Q: What does DFT (r2SCAN) give for CrRh₃Ir₁₂ [#123]?
A: The number of 3d electrons per chromium atom in filled states is 5.0, the DOS-weighted average of E − EF over occupied Cr 3d states is -2.51 eV, the number of 4d electrons per rhodium atom in filled states is 8.1, the DOS-weighted average of E − EF over occupied Rh 4d states is -3.54 eV, the number of 5d electrons per iridium atom in filled states is 7.8 and the DOS-weighted average of E − EF over occupied Ir 5d states is -3.82 eV.

Q: What does DFT (r2SCAN) give for Ba₂SrB₆O₁₂ [#167]?
A: The Vzz at the Ba nucleus is 10.5 ×10²¹ V/m², the electric field gradient asymmetry η at the barium nucleus is 0.00, the magnitude of CQ(Ba) is 59.8 MHz, the Ba NQR frequency ν_NQR (highest line) is 29.9 MHz, the Vzz at the Sr nucleus is -9.25 ×10²¹ V/m² and the electric field gradient asymmetry η at the strontium nucleus is 0.00.

Q: What does r2SCAN+U+rVV10 give for TlMo₂O₂Cl₇ [#59]?
A: The electron effective mass parallel to the layers is 12 m_0, the conduction-band density-of-states effective mass is 13 m_0, the effective DOS Nc (T = 300 K) is 1.2e+21 cm⁻³, the energy offset of the next same-spin conduction band is 0.00 eV, the valence-band hole effective mass is 8.1 m_0 and the hole eff. mass (in-plane) is 5.4 m_0.

Task: estimate the DFT (r2SCAN) result for MgRuZn [#74].
Answer: Fermi-level density of states 0.43 per eV per atom